amorphous Al2O3, reaction Al-O + H2S → Al-SH + H-O of one molecule with one Al-O bond, at one 1.88 Å bond picked for a low transition state and for a low product, with the attacked Al bonded to 5 O, and the leaving O to 3 Al at angles of 94° and 131° to the bond by PBE0-D3(BJ) on r2SCAN+rVV10 geometries (remark: not checked against measurements; a learned potential made the glass; other bonds change too; the search is unsure in glasses with a metal) => energy of the molecular precursor state relative to the gas-phase molecule plus the empty glass 0.25 eV
Si, hydrogen–silver complex (H$_\text{i}$–Ag$_\text{Si}$), charge -1, Cs symmetry, local vibrational mode: the highest of 2, mainly a stretch of Si-H by r²SCAN (remark: rough, as the stretch pulls hard on its neighbours) => H→D isotope shift of the defect's harmonic vibrational frequency -498.6 cm⁻¹, harmonic isotopic frequency ratio ω_H/ω$_D$ (D substituted for the H atom of the defect) 1.394, ²⁸Si→³⁰Si isotope shift of the harmonic frequency for one Si atom 1.55 Å from the defect's H -1.6 cm⁻¹
substitutional Zn impurity at a lattice site 0.7 Å beneath the (111) surface of Mo by r2SCAN+rVV10 on rescaled rev-vdW-DF2 geometries (remark: the same calculation in rev-vdW-DF2 missed its lab check on pure metals) => formation energy of substitutional Zn on the Mo site (referenced to the elemental solids) -0.14 eV, segregation energy relative to the equivalent site 5.2 Å below the surface (negative if this site is favored) -1.10 eV
originally pristine α-quartz SiO$_2$(0001) siloxane surface that has adsorbed 3.5 HF per square nanometer, removal of one surface atom as H2O(g), 1.44 nm² surface cell by r2SCAN+rVV10 (remark: not checked against measurements; a rebuilt layer, which a real surface needn't reach; an upper bound) => energy of removal at the most favourable site found, using surface ligands where any are needed 1.62 eV
two-atom system of uncharged H and W in free space, lowest electronic state found, relative to the separated-atom limit by scalar-relativistic CCSD(T) (remark: not checked against measurements) => interaction energy at a separation of 0.07 Å 8085.5 eV, interaction energy at a separation of 0.1 Å 4607.1 eV, interaction energy at a separation of 0.125 Å 3157.6 eV, interaction energy at a separation of 0.15 Å 2265.1 eV, interaction energy at a separation of 0.2 Å 1260.9 eV, interaction energy at a separation of 0.25 Å 762.9 eV
AbA CaC AcA CbC stacking polytype of 4-layer WSe$_2$, stacking notation starts at the bottom, capitals mark anions by r2SCAN+rVV10 (remark: not checked against measurements) => calculated E$_g$ 1.27 eV
Hf$_{0.5}$Zr$_{0.5}$O$_2$ (polar orthorhombic Pca2₁) doped with Mn on 6.25% of the cation sublattice and charge-balanced by vacancies on 3.12% of O sites, stress-free, one SQS (Hf$_{15}$Zr$_{15}$Mn$_2$O$_{62}$), homogeneous switching, polar layers become spacers and spacers become polar by LDA (remark: not checked against measurements) => polarization switching barrier 57.6 meV per formula unit, end-point energy difference of the switching path (final minus initial) at fixed dopant arrangement 41.5 meV per formula unit, P$_{sp}$ (half the switching charge along c) 50.7 μC cm⁻²
FSG dielectric (SiOF) with [F] = 7 at.% (Si$_{36}$F$_8$O$_{68}$), one NO molecule, at the bottleneck of one simulation cell, within a ring of 8 Si and 8 O, centered 2.41 Å from the nearest atom of the unperturbed glass, shortest contact N···O 2.66 Å by r2SCAN on r2SCAN+rVV10 geometries (remark: not checked against measurements; the glass is a bond-switching model; the search can miss sites where the gas takes an electron or reacts) => activation energy of permeability (peak of the lowest-barrier path across the glass, gas-phase reference) 0.36 eV, overall diffusion barrier along the optimal minimum-energy path (MEP) through the glass, referenced to the lowest-energy site 0.48 eV
the aqueous conversion of [HfF3(OH)2(H2O)]⁻ (octahedral, singlet) to [HfF3(OH)2]⁻ (trigonal bipyramidal, singlet), balanced by liquid water by r2SCAN-D4/SMD//B3LYP-D4 with no outer waters (remark: not checked against measurements) => standard Gibbs energy change at 25 °C 16.9 kJ/mol
the reaction CH2N* → CH2* + N* on Si-terminated tetragonal MoSi2(112) by rev-vdW-DF2 (remark: the surface itself rearranges) => length of the breaking C-N bond in the transition state 1.82 angstrom, transition-state imaginary-mode wavenumber with immobile slab atoms, sign dropped 572 cm⁻¹, net atomic Bader charges summed over the adsorbate in the transition state -2.10 e, change in forward activation energy on including zero-point energy -0.07 eV
H_O in a-InZnO (In:Zn = 1:5), site mean, E$_F$ set to the CBM, μ values = ½E(O$_2$) and ½E(H$_2$) by HSE06 (remark: a learned potential made the glass; not checked against measurements) => charged-state formation energy (q = +1) 2.80 eV
amorphous oxide of In and Ga in the atomic ratio 1:1, O atom (bonded to 3 In and 1 Ga at 1.83 to 2.58 Å), quenched, defect-free, sample ID 3 by r2SCAN with semicore states (remark: such values missed their lab check; a learned potential made the glass) => electric quadrupole coupling constant C_Q of the O-17 nucleus -3.22 MHz
InGaZnO$_4$ in the amorphous phase, O atom (bonded to 1 In and 3 Zn; 2.76 Å from the defect) at interstitial H (charge +1; as a hydroxyl; nearest metals Zn at 2.4 Å, Zn at 2.5 Å, Zn at 2.6 Å, In at 2.7 Å and Zn at 2.9 Å) by LAK on r2SCAN geometries (remark: such values missed their lab check; a learned potential made the glass; includes a lasting rearrangement of the glass) => electric quadrupole coupling constant C_Q of the O-17 nucleus 2.17 MHz
chlorine-covered silicon (001) 2×1 surface, neutral S atom on Si's site, 2.36 nm² surface cell by HSE06-D3(BJ)//r2SCAN+rVV10 (remark: r2SCAN+rVV10 missed its lab check; includes a rearrangement of the surface) => segregation energy from layer 9 to layer 3 (beneath a dimer row), negative if favorable -0.43 eV
β-Si$_3$N$_4$, chromium incorporated on the silicon sublattice, charge 0, spin 1, about Cs symmetry, nucleus: Si with 4 N at 1.73 Å, 3.04 Å from the atom with the most spin by PBEsol on HSE06 geometries (remark: the isotropic part lacks core polarization) => ²⁹Si Fermi contact term -6.62 MHz, axial spin-dipolar term b of the ²⁹Si A-tensor (A∥ = a$_{iso}$ + 2b) -0.84 MHz
polar orthorhombic (Pca21) HfO2 with Al on 6.25% of the cation sites and compensating vacancies on 1.56% of the O sites, (111) film at +1% biaxial strain, one quasi-random Hf30Al2O63 cell, uniform polarization reversal through the tetragonal structure by PBEsol (remark: not checked against measurements; the tetragonal structure is distorted) => polarization switching barrier 57.2 meV per formula unit, end-point energy difference of the switching path (final minus initial) at fixed dopant arrangement 37.2 meV per formula unit, P$_{sp}$ (half the switching charge along c) 43.2 μC cm⁻²
CH2 adsorbed on W(110) by r2SCAN+rVV10//rev-vdW-DF2 (remark: the same calculation in rev-vdW-DF2 missed its lab check) => E$_{form}$ using CH$_4$ gas and H$_2$ gas as references -0.04 eV
P21/c-phase ZrO$_2$ with 12.5% of the cation sites taken by Sc and 6.25% of the anion sites taken by F, relaxed lattice parameters and positions (zero stress), one Zr$_{28}$Sc$_4$O$_{60}$F$_4$ SQS, no configurational averaging by HSE06 (remark: not checked against measurements) => calculated E$_g$ (counting any defect levels) 5.47 eV
amorphous HfO2 with 6.7 OH per nm², MoO2Cl2 adsorbed on a full inhibitor layer of butanethiol (bound by BuSH + OH* → C4H9S* + H2O; 3.3 per nm²), 1.19 nm² cell, gas at 10 Pa by transition-state theory on optB88-vdW//r2SCAN+rVV10 (remark: not checked against measurements; one patch of a glass that a learned potential made; with estimated vibrations) => log10 θ$_{mol}$,eq (fractional, non-reactive) at 400 °C -4.9
gaseous Cu(acac)(OH2), name: (acetylacetonato)(aqua)copper by r2SCAN-D4//ωB97X-D3(BJ) (remark: not checked against measurements; the double hybrid and the other functionals disagree; a structure keeps a stray imaginary mode) => IP_ad 6.36 eV
O interstitial in a TaN(001)/amorphous HfO$_2$/TaN(001) stack, interface 1, 2.1 Å from the electrode's surface plane, 8.0×10¹³ /cm² by HSE06 (remark: one site in one model) => electron transfer to the electrode from the defect (QTAIM/Bader), number of electrons -0.65, Bader charge on O -1.37 e
tetragonal (P42/nmc) ZrO2 with Sc on 3.12% of the cation sites and V on 3.12% of the cation sites, stress-free, one quasi-random Zr30ScVO64 cell by r2SCAN+rVV10 => average Bader charge per Sc atom 2.14 e, average Bader charge per Zr atom 2.70 e, average Bader charge per V atom 2.32 e, average Bader charge per O atom -1.33 e
monoclinic P21/c Hf$_{0.5}$Zr$_{0.5}$O$_2$ co-doped with In (12.5%) and Nb (12.5%) on the cation sublattice, relaxed lattice parameters and positions (zero stress), one Hf$_{12}$Zr$_{12}$In$_4$Nb$_4$O$_{64}$ SQS, no configurational averaging by HSE06 on r2SCAN+rVV10 geometries (remark: not checked against measurements) => energy difference from the polar Pca2_1 phase, E − E(Pca2_1) -51.9 meV per formula unit
gas-phase dissociation TaMe4 → TaMe3 + CH3 by CCSD(T)//ωB97X-D3(BJ) (remark: not checked against measurements; a structure keeps a stray imaginary mode; a ground state's spin is unsure) => ΔE$_{diss}$(0 K) 2.99 eV